First-principles data

crystal & space group & functional & result \\
\hline
ErPdSn & P-62m & r²SCAN & average volume per atom 21.2 Å³/atom \\
ScSnF7 & P21 & r²SCAN & bulk modulus K 39 GPa \\
AlCuGd & P-62m & r²SCAN & shear elastic modulus 48.0 GPa; Young's modulus of elasticity 121 GPa; transverse contraction ratio 0.26; calculated density 7.11 g cm⁻³; hydrostatic bulk modulus 84.9 GPa; A$_U$ 0.70 \\
HgI$_3$K$_3$ & R-3 & r²SCAN+rVV10 & average volume per atom 46.5 Å³/atom \\